First-principles data

Q: What does PET-OMAD-S (machine-learned potential) give for Sn substituting for In (site 3 of 3) in Sc3In3Ga2N8 in Pm (1 in 6)?
A: The substitutional energy is -0.04 eV.

Task: estimate the HSE06 result for antimony-site cadmium (Cd_Sb) in Ca4InSb in P4/mmm (1 in 4).
Answer: substitutional energy 3.17 eV

Task: estimate the HSE06 result for copper-site lithium (Li_Cu) (next to 4 Ag and 8 Al) in AgCu3Al12 in Fmmm (1 in 6).
Answer: substitutional energy -0.17 eV

Q: What does LDA give for oxygen-site sulfur (S_O) (site 2 of 4) in Ga2GeO5 in Pnnm (1 in 20) (remark: doubtful: it includes the strain energy of another functional's geometry)?
A: The substitutional energy is 3.48 eV.

Task: estimate the r2SCAN-L result for vanadium-site rhodium (Rh_V) in A15 V3Ge in Pm-3n (1 in 24) (remark: doubtful: it includes the strain energy of another functional's geometry).
Answer: substitutional energy -0.93 eV

Q: What does LDA give for oxygen-site phosphorus (P_O) in MgCdZn2O4 in I-4 (1 in 16) (remark: doubtful: it includes the strain energy of another functional's geometry)?
A: The substitutional energy is 5.58 eV.

Q: What does SCAN+rVV10 give for Mg substituting for Li (site 3 of 3) in Li3TaO4 in P2/c (1 in 12) (remark: doubtful: it includes the strain energy of another functional's geometry)?
A: The substitutional energy is 1.32 eV.

Q: What does HSE06 give for Sr substituting for Ba (10-fold site) in Ba4OBr6 in P63mc (1 in 16)?
A: The substitutional energy is 0.38 eV.

Q: What does SCAN+rVV10 give for indium-site silicon (Si_In) in RbInAs in C2/m (1 in 12) (remark: doubtful: it includes the strain energy of another functional's geometry)?
A: The substitutional energy is 1.33 eV.

Task: estimate the r2SCAN result for aluminum-site tin (Sn_Al) in L21 NbRu2Al (1 in 8).
Answer: substitutional energy 1.72 eV

Task: estimate the SCAN result for carbon-site aluminum (Al_C) in CSiO4 in P21 (1 in 4) (remark: doubtful: it includes the strain energy of another functional's geometry).
Answer: substitutional energy -4.80 eV

Task: estimate the HSE06 result for silver-site calcium (Ca_Ag) in delafossite AgInO2 (1 in 7) (remark: doubtful: it includes the strain energy of another functional's geometry).
Answer: substitutional energy -2.77 eV